Calculated properties

Within DFT (r2SCAN), Cd1 Ge1 O3 in R-3c is found to have an electron effective mass of 0.21 m_e.

As measured, Cd1 Te1 (F-43m) has an ionisation energy of 5.7 eV. Within BLYP, a (101)-oriented surface of Cd1 Te1 in P42/mnm (t_film = 11.9 Å) is found to have an ionization potential of 5.1 eV.